DFT results

- LiBPbO₄ (I4̄): r2SCAN cell volume per atom 12 Å^3/atom
- Zn₂CrTe₃ (Imm2): PBE DOS within ~0.2 eV of E_F 0.422 states/eV per atom, spin polarisation in the vicinity of the Fermi level 100 %, largest local spin magnetic moment μ_spin 3.628 Bohr magnetons
- beta-Sn₃N₄, +3% biaxial strain parallel to (0001): PBEsol+D3 cell volume per atom 18 Å^3/atom
- Co₃Ir (P6̄m2), -1% biaxial strain parallel to (0001): PBE computed E_g 0.0 eV
- BiSbSeTe2, sheet, +4.5% uniaxial strain in its plane, at right angles to a shortest lattice vector: PBE0@PBE valence band maximum below the vacuum level 5.8 eV
- CoMnTaSc (P4mm): PET-OMat-S (machine-learned potential) (remark: without LO-TO splitting) highest phonon wavenumber at q = 0 (without LO–TO splitting) 281 1/cm
- Fe2PtNi (Cmmm): PBEsol net magnetic moment μ 1.6 μB per atom
- Cd₄MgSe₅ (I4̄m2): PBE (remark: doubtful: it includes the strain energy of another functional's geometry) heat of formation -0.7 eV atom⁻¹